Calculated properties

monoclinic Y$_{5}$Ru$_{2}$O$_{12}$ (C2/m) by r2SCAN → phonon MFP at 50% of cumulative κ$_{L}$ at room temperature from the Boltzmann transport equation with r2SCAN 71.9 nm, 4ph scattering rate Γ$_{4ph}$ normalised by the total rate for heat-carrying modes at room temperature (BTE with r2SCAN force constants) 3.1 %, lattice heat conductivity over linear thermal expansivity (λ$_{lat}$/α) at room temperature with the r2SCAN functional 1.66 MW/m
cubic NiInCr$_{4}$S$_{8}$ (F$\bar{4}$3m) by r2SCAN → phonon MFP at 50% of cumulative κ$_{L}$ at room temperature from the Boltzmann transport equation with r2SCAN 106.8 nm, 4ph scattering rate Γ$_{4ph}$ normalised by the total rate for heat-carrying modes at room temperature (BTE with r2SCAN force constants) 7.0 %
Ruddlesden–Popper BaLa$_{2}$In$_{2}$O$_{7}$ by r2SCAN → phonon MFP at 50% of cumulative κ$_{L}$ at room temperature from the Boltzmann transport equation with r2SCAN 28.3 nm, 4ph scattering rate Γ$_{4ph}$ normalised by the total rate for heat-carrying modes at room temperature (BTE with r2SCAN force constants) 7.4 %
LaY3Rh3PtSbTe3 (P63mc) by r2SCAN+rVV10 → phonon MFP at 50% of cumulative κ$_{L}$ at room temperature from the Boltzmann transport equation with r2SCAN 18.5 nm, 4ph scattering rate Γ$_{4ph}$ normalised by the total rate for heat-carrying modes at room temperature (BTE with r2SCAN force constants) 6.0 %
ZrWRe2N6 (R3) by r2SCAN → phonon MFP at 50% of cumulative κ$_{L}$ at room temperature from the Boltzmann transport equation with r2SCAN 10.5 nm, 4ph scattering rate Γ$_{4ph}$ normalised by the total rate for heat-carrying modes at room temperature (BTE with r2SCAN force constants) 5.7 %
orthorhombic Sn$_{2}$O(PO$_{4}$)$_{2}$ (Pnma) by r2SCAN → phonon MFP at 50% of cumulative κ$_{L}$ at room temperature from the Boltzmann transport equation with r2SCAN 9.5 nm, 4ph scattering rate Γ$_{4ph}$ normalised by the total rate for heat-carrying modes at room temperature (BTE with r2SCAN force constants) 23.5 %
Gd3InO6 (R-3) by r2SCAN → phonon MFP at 50% of cumulative κ$_{L}$ at room temperature from the Boltzmann transport equation with r2SCAN 116.4 nm, 4ph scattering rate Γ$_{4ph}$ normalised by the total rate for heat-carrying modes at room temperature (BTE with r2SCAN force constants) 2.8 %, lattice thermal conductivity enhancement on isotopic purification at room temperature (r2SCAN) 0.6 %
Ca3Ga4O9 (Cmm2) by r2SCAN → phonon MFP at 50% of cumulative κ$_{L}$ at room temperature from the Boltzmann transport equation with r2SCAN 13.9 nm, 4ph scattering rate Γ$_{4ph}$ normalised by the total rate for heat-carrying modes at room temperature (BTE with r2SCAN force constants) 18.0 %
orthorhombic ZnBe$_{2}$S$_{3}$ (Fdd2) by r2SCAN → phonon MFP at 50% of cumulative κ$_{L}$ at room temperature from the Boltzmann transport equation with r2SCAN 346.4 nm, lattice contribution to the thermal conductivity at room temperature (directional average, single isotope per element, r2SCAN + BTE) 20.51 W m-1 K-1, 4ph scattering rate Γ$_{4ph}$ normalised by the total rate for heat-carrying modes at room temperature (BTE with r2SCAN force constants) 4.6 %, lattice thermal conductivity enhancement on isotopic purification at room temperature (r2SCAN) 3.4 %
orthorhombic WO$_{2}$ (Pbcn) by r2SCAN → phonon MFP at 50% of cumulative κ$_{L}$ at room temperature from the Boltzmann transport equation with r2SCAN 41.0 nm, 4ph scattering rate Γ$_{4ph}$ normalised by the total rate for heat-carrying modes at room temperature (BTE with r2SCAN force constants) 1.5 %
monoclinic Ca$_{2}$Al$_{2}$SnSi$_{6}$O$_{18}$(OH)$_{2}$·2H$_{2}$O (P2$_{1}$/c) by r2SCAN → phonon MFP at 50% of cumulative κ$_{L}$ at room temperature from the Boltzmann transport equation with r2SCAN 27.3 nm, 4ph scattering rate Γ$_{4ph}$ normalised by the total rate for heat-carrying modes at room temperature (BTE with r2SCAN force constants) 15.0 %
tetragonal ZnCo$_{3}$S$_{4}$ (P$\bar{4}$m2) by r2SCAN → phonon MFP at 50% of cumulative κ$_{L}$ at room temperature from the Boltzmann transport equation with r2SCAN 379.6 nm, 4ph scattering rate Γ$_{4ph}$ normalised by the total rate for heat-carrying modes at room temperature (BTE with r2SCAN force constants) 18.1 %
tetragonal LiZnGaGeP$_{2}$S$_{2}$ (P$\bar{4}$) by r2SCAN → phonon MFP at 50% of cumulative κ$_{L}$ at room temperature from the Boltzmann transport equation with r2SCAN 170.6 nm, lattice contribution to the thermal conductivity at room temperature (directional average, single isotope per element, r2SCAN + BTE) 17.03 W m-1 K-1, 4ph scattering rate Γ$_{4ph}$ normalised by the total rate for heat-carrying modes at room temperature (BTE with r2SCAN force constants) 9.1 %
orthorhombic LuBeCrO$_{4}$ (Pnma) by r2SCAN → phonon MFP at 50% of cumulative κ$_{L}$ at room temperature from the Boltzmann transport equation with r2SCAN 43.0 nm, 4ph scattering rate Γ$_{4ph}$ normalised by the total rate for heat-carrying modes at room temperature (BTE with r2SCAN force constants) 9.8 %
monoclinic Zn$_{5}$Ga$_{12}$O$_{2}$N$_{14}$ (Pm) by r2SCAN → phonon MFP at 50% of cumulative κ$_{L}$ at room temperature from the Boltzmann transport equation with r2SCAN 144.1 nm, 4ph scattering rate Γ$_{4ph}$ normalised by the total rate for heat-carrying modes at room temperature (BTE with r2SCAN force constants) 6.8 %
tetragonal MgCo$_{2}$O$_{4}$ (P4$_{1}$22) by r2SCAN → phonon MFP at 50% of cumulative κ$_{L}$ at room temperature from the Boltzmann transport equation with r2SCAN 151.4 nm, 4ph scattering rate Γ$_{4ph}$ normalised by the total rate for heat-carrying modes at room temperature (BTE with r2SCAN force constants) 3.5 %, lattice heat conductivity over linear thermal expansivity (λ$_{lat}$/α) at room temperature with the r2SCAN functional 5.19 MW/m
orthorhombic Gd$_{5}$Y$_{3}$O$_{12}$ (I2$_{1}$2$_{1}$2$_{1}$) by r2SCAN → phonon MFP at 50% of cumulative κ$_{L}$ at room temperature from the Boltzmann transport equation with r2SCAN 141.9 nm, 4ph scattering rate Γ$_{4ph}$ normalised by the total rate for heat-carrying modes at room temperature (BTE with r2SCAN force constants) 2.1 %
tetragonal Cs$_{2}$Tl$_{2}$PdSn$_{2}$Te$_{9}$ (P4$_{2}$/mcm) by r2SCAN+rVV10 → phonon MFP at 50% of cumulative κ$_{L}$ at room temperature from the Boltzmann transport equation with r2SCAN 3.7 nm, 4ph scattering rate Γ$_{4ph}$ normalised by the total rate for heat-carrying modes at room temperature (BTE with r2SCAN force constants) 25.7 %
monoclinic Sn$_{4}$WO$_{11}$ (P2$_{1}$/c) by r2SCAN → phonon MFP at 50% of cumulative κ$_{L}$ at room temperature from the Boltzmann transport equation with r2SCAN 93.3 nm, lattice contribution to the thermal conductivity at room temperature (directional average, single isotope per element, r2SCAN + BTE) 12.39 W m-1 K-1, 4ph scattering rate Γ$_{4ph}$ normalised by the total rate for heat-carrying modes at room temperature (BTE with r2SCAN force constants) 2.8 %
monoclinic K$_{2}$Ca$_{6}$Si$_{4}$O$_{15}$ (P2/c) by r2SCAN → phonon MFP at 50% of cumulative κ$_{L}$ at room temperature from the Boltzmann transport equation with r2SCAN 18.6 nm, 4ph scattering rate Γ$_{4ph}$ normalised by the total rate for heat-carrying modes at room temperature (BTE with r2SCAN force constants) 8.0 %
trigonal Li$_{2}$ScMgSnSb (P3m1) by r2SCAN → phonon MFP at 50% of cumulative κ$_{L}$ at room temperature from the Boltzmann transport equation with r2SCAN 21.4 nm, 4ph scattering rate Γ$_{4ph}$ normalised by the total rate for heat-carrying modes at room temperature (BTE with r2SCAN force constants) 6.8 %, bulk-normalised phonon thermal conductivity κ$_{ph}$/κ$_{ph}$,bulk at grain size d = 50 nm and T = 300 K (r2SCAN) 66 %
trigonal HfAs$_{2}$S$_{2}$ (P$\bar{3}$m1) by r2SCAN+rVV10 → phonon MFP at 50% of cumulative κ$_{L}$ at room temperature from the Boltzmann transport equation with r2SCAN 99.4 nm, 4ph scattering rate Γ$_{4ph}$ normalised by the total rate for heat-carrying modes at room temperature (BTE with r2SCAN force constants) 17.0 %
monoclinic GdLu$_{3}$O$_{6}$ (Pm) by r2SCAN → phonon MFP at 50% of cumulative κ$_{L}$ at room temperature from the Boltzmann transport equation with r2SCAN 41.3 nm, 4ph scattering rate Γ$_{4ph}$ normalised by the total rate for heat-carrying modes at room temperature (BTE with r2SCAN force constants) 11.6 %
In6IrO12 (R-3) by r2SCAN → phonon MFP at 50% of cumulative κ$_{L}$ at room temperature from the Boltzmann transport equation with r2SCAN 56.0 nm, 4ph scattering rate Γ$_{4ph}$ normalised by the total rate for heat-carrying modes at room temperature (BTE with r2SCAN force constants) 18.8 %, bulk-normalised phonon thermal conductivity κ$_{ph}$/κ$_{ph}$,bulk at grain size d = 50 nm and T = 300 K (r2SCAN) 57 %
Sr2CaTi3Pd6Sb6 (P3m1) by r2SCAN → phonon MFP at 50% of cumulative κ$_{L}$ at room temperature from the Boltzmann transport equation with r2SCAN 35.0 nm, 4ph scattering rate Γ$_{4ph}$ normalised by the total rate for heat-carrying modes at room temperature (BTE with r2SCAN force constants) 6.0 %
monoclinic MnGeO$_{4}$ (P2/c) by r2SCAN → phonon MFP at 50% of cumulative κ$_{L}$ at room temperature from the Boltzmann transport equation with r2SCAN 97.2 nm, 4ph scattering rate Γ$_{4ph}$ normalised by the total rate for heat-carrying modes at room temperature (BTE with r2SCAN force constants) 1.8 %, lattice heat conductivity over linear thermal expansivity (λ$_{lat}$/α) at room temperature with the r2SCAN functional 5.39 MW/m
hexagonal ThIrSb (P6$_{3}$mc) by r2SCAN → phonon MFP at 50% of cumulative κ$_{L}$ at room temperature from the Boltzmann transport equation with r2SCAN 18.5 nm, 4ph scattering rate Γ$_{4ph}$ normalised by the total rate for heat-carrying modes at room temperature (BTE with r2SCAN force constants) 5.2 %
TaPtAl (P63/mmc) by r2SCAN → phonon MFP at 50% of cumulative κ$_{L}$ at room temperature from the Boltzmann transport equation with r2SCAN 26.0 nm, 4ph scattering rate Γ$_{4ph}$ normalised by the total rate for heat-carrying modes at room temperature (BTE with r2SCAN force constants) 22.9 %
hexagonal DyTa$_{7}$O$_{19}$ (P$\bar{6}$c2) by r2SCAN → phonon MFP at 50% of cumulative κ$_{L}$ at room temperature from the Boltzmann transport equation with r2SCAN 13.8 nm, lattice contribution to the thermal conductivity at room temperature (directional average, single isotope per element, r2SCAN + BTE) 2.38 W m-1 K-1, 4ph scattering rate Γ$_{4ph}$ normalised by the total rate for heat-carrying modes at room temperature (BTE with r2SCAN force constants) 13.7 %
rhombohedral Mg$_{3}$VS$_{4}$ (R$\bar{3}$m) by r2SCAN+rVV10 → phonon MFP at 50% of cumulative κ$_{L}$ at room temperature from the Boltzmann transport equation with r2SCAN 16.9 nm, 4ph scattering rate Γ$_{4ph}$ normalised by the total rate for heat-carrying modes at room temperature (BTE with r2SCAN force constants) 15.7 %
orthorhombic La$_{4}$Ga$_{6}$O$_{15}$ (Ima2) by r2SCAN → phonon MFP at 50% of cumulative κ$_{L}$ at room temperature from the Boltzmann transport equation with r2SCAN 13.7 nm, 4ph scattering rate Γ$_{4ph}$ normalised by the total rate for heat-carrying modes at room temperature (BTE with r2SCAN force constants) 26.6 %
trigonal Li$_{2}$MgCrRe$_{2}$B$_{6}$P$_{12}$ (P31m) by r2SCAN → phonon MFP at 50% of cumulative κ$_{L}$ at room temperature from the Boltzmann transport equation with r2SCAN 41.5 nm, 4ph scattering rate Γ$_{4ph}$ normalised by the total rate for heat-carrying modes at room temperature (BTE with r2SCAN force constants) 9.2 %